Calculated properties

We ran r2SCAN on HSE06 geometries on the complex formed by Ti substituting for Hf and Y substituting for Hf in HfO<sub>2</sub> [Pca2<sub>1</sub>] (charge 0, spin 1/2, about C1 symmetry, nucleus: O with 3 Hf at 2.05 to 2.15 Å, 2.71 Å from the atom with the most spin) (remark: a lower, rearranged state exists; the electron may be partly the host's own) and found that its ¹⁷O nuclear quadrupole coupling e²Qq/h is 0.90 MHz and its Voronoi atomic spin population ρ is 0.046 electrons.

When the complex formed by La substituting for Zr and N substituting for O in monoclinic ZrO<sub>2</sub> [P2<sub>1</sub>/c] (charge +3, spin 1/2, on the O site with 3 Zr at a mean 2.09 Å, about C1 symmetry, nucleus: O with 1 N at 1.36 Å and 3 Zr at 2.30 to 2.36 Å, 1.36 Å from the atom with the most spin) is calculated with r2SCAN on HSE06 geometries, the ¹⁷O nuclear quadrupole coupling e²Qq/h is -12.2 MHz and the Voronoi atomic spin population ρ is 0.126 electrons.

We ran r2SCAN on HSE06 geometries on Cr substituting for Mg in MgO (charge +2, spin 1, about C2h symmetry, nucleus: O with 6 Mg at 2.09 to 2.12 Å, 3.62 Å from the atom with the most spin, mean of 4 alike) and found that its ¹⁷O nuclear quadrupole coupling e²Qq/h is -0.14 MHz and its Voronoi atomic spin population ρ is -0.002 electrons.